Calculated properties

La2AuP2O [C2/m, No. 12] by MACE-MPA-0 (machine-learned potential) → ΔEf -1.8 eV atom⁻¹
MnCr2B4 [Immm, No. 71] by r2SCAN meta-GGA → electronic density of states near the Fermi level (within about 0.4 eV) 0.532 states/eV per atom, spin polarization near the Fermi level 16.73 %, maximum local spin moment 2.310 Bohr magnetons
NiVO4 (110) surface [C2/c, No. 15], film 4.5 angstroms in thickness by r2SCAN meta-GGA → ionisation energy 7.2 eV
Zr4RuRh [P4/mmm], (101) surface, 15.6 Å film by r2SCAN+SOC (remark: doubtful: it includes the strain energy of another functional's geometry) → surface energy σ 2.0 J m⁻²
Ti2Ru3Ga [P4/mmm, No. 123] by DFT (PBEsol) → electronic density of states near the Fermi level (within about 0.2 eV) 0.403 states/eV per atom, Voigt–Reuss–Hill shear modulus 106.0 GPa, Young's modulus E in the Hill approximation 276.1 GPa, elastic tensor component C11 408.2 GPa, elastic tensor component C12 144.5 GPa, elastic tensor component C13 147.8 GPa
AgIn2PSe2 [I-4m2, No. 119] by DFT (PBEsol) → lowest optical phonon frequency at Γ (imaginary shown as negative) 30.97 cm-1
V2HfMoO8 (100) surface [Cmm2, No. 35], film 9.8 angstroms in thickness by v2-sregTM → electron work function 5.1 eV
Co16Ni2P9 [Cm], middle pair by r2SCAN meta-GGA → a 8.792 Å, b-axis lattice constant 9.931 Å, c 6.637 Å, d_min(Ni–Ni) 3.154 Å
CuAl2-type Ta2Ni (100) surface, film 12.3 angstroms in thickness by SevenNet-l3i5 (machine-learned potential) → surface energy σ 2.2 J m⁻²
Zr6Sn2O [P4/mnc, No. 128], Hf_{Zr} defect (13-fold site), sublattice concentration 1/24 by HSE06 hybrid DFT → ΔE_sub 0.3 eV
Ag3VSe4 [P-43m, No. 215] by SCAN+rVV10 (remark: doubtful) → electron band mass 1.86 m_e
2H-CdI2 [P-3m1, No. 164], 2D sheet, 2L by LDA+SOC → EA 4.2 eV
RhNi5Cu6 [P2/m], Al substituting for Ni (next to 8 Cu and 4 Ni), 1 in 10 by DFT-LDA (remark: doubtful: it includes the strain energy of another functional's geometry) → ΔE_sub -1.9 eV
HfTaN2 [P-3m1, No. 164], Zr_{Hf} defect, sublattice concentration 1/9 by AM05 (remark: doubtful: it includes the strain energy of another functional's geometry) → ΔE_sub 0.0 eV
ordered HfS1.5Se0.5 [P-3m1, No. 164], 2D sheet, thickness 1 layer by optB86b-vdW → theoretical direct gap Eg,dir 0.902 eV
La2Ni2Ga [Cmmm, No. 65], Ni_{Ga}⁰ defect, supercell of 30 atoms by DFT (PBEsol) → electronic density of states near the Fermi level (within about 0.4 eV) 0.789 states/eV per atom
Ti2InS [R3m, No. 160], V_{In}⁰ defect, 28-atom supercell, referenced to the pure elements by HSE06 hybrid DFT (remark: doubtful: it includes the strain energy of another functional's geometry) → formation energy 2.5 eV
V3IrRh [Cmmm, No. 65] by DFT (PBEsol) → electronic density of states near the Fermi level (within about 0.4 eV) 0.985 states/eV per atom, excess enthalpy over a mechanical mixture of I4/mmm V3Rh2 and I4/mmm V3Ir2 -4.426 meV per atom
LaTaN2O (010) surface [Pbcm, No. 57], film 5.6 angstroms in thickness by vdW-DF → ionisation energy 4.3 eV
TiPtCo2 [P21/m] by DFT (PBEsol) → volume per atom 13 Å³/atom
CaRuPb2O6 [P21/c], neutral Pb vacancy, 40-atom cell, from the pure elements by DFT (PBEsol) → formation energy 2.6 eV
RbSbF3Br (010) surface [P-1, No. 2], film 6.8 angstroms in thickness by r2SCAN+D4 → EA 1.9 eV
Ti6BP2 [P-62m], (10-10) surface, 22.6 Å film by HSE06 hybrid DFT (remark: doubtful: it includes the strain energy of another functional's geometry) → surface energy σ 2.5 J m⁻²
Mo2S2SeTe [P3m1, No. 156], V_{S}⁰ defect (site 2 of 2), 24-atom supercell, referenced to the pure elements by PET-OMat-S+D3(BJ) (machine-learned potential) → formation energy 3.7 eV
Sc7Ge2Te2 [Imm2], (010) surface, 6.9 Å film by BEEF-vdW → electron work function 4.1 eV
tetragonal scheelite BiVO4, Ag_{V} defect, sublattice concentration 1/4 by r2SCAN meta-GGA → c 11.57 Å, ⟨d⟩ from the doped site to its 4 NNs 2.089 Å, ΔV/V (per-atom volumes) 1.254 %
Y3Ni8Ag [R3m, No. 160], Sr_{Y} defect (next to 12 Ni and 4 Y), sublattice concentration 1/9 by rev-vdW-DF2 → electronic density of states near the Fermi level (within about 0.4 eV) 0.847 states/eV per atom
Ba2AuP (11-20) surface [R-3m, No. 166], film 4.6 angstroms in thickness by HSEsol+SOC → EA 1.9 eV
Ni3GeTe2 [P63/mmc, No. 194] by r2SCAN+D3(BJ) → a 3.903 Å, c 16.28 Å, density ρ 7.795 g/cc, mean distance to the closest neighbouring atom 2.460 Å, mean layer spacing 8.138 Å; vs experiment: a = 3.911, c = 16.02 Å (hexagonal), density 7.89 g/cm³ (hexagonal, X-ray density)
ordered Ta0.5Nb0.5Mo (010) surface [Cmm2, No. 35], film 9.2 angstroms in thickness by r2SCAN+SOC (remark: doubtful: it includes the strain energy of another functional's geometry) → surface energy σ 2.7 J m⁻²
Cr2TiZr2N5 [R3m], neutral Zr vacancy (site 1 of 2), 40-atom cell by HSE06 hybrid DFT (remark: not the ground state; doubtful: the k-mesh, or the interpolation on it, may be too coarse) → total magnetic moment per cell 18 Bohr magnetons
CaYRh4Ge4 [Cmmm, No. 65], Co_{Rh} defect, sublattice concentration 1/12 by vdW-DF (remark: doubtful: it includes the strain energy of another functional's geometry) → ΔE_sub 0.8 eV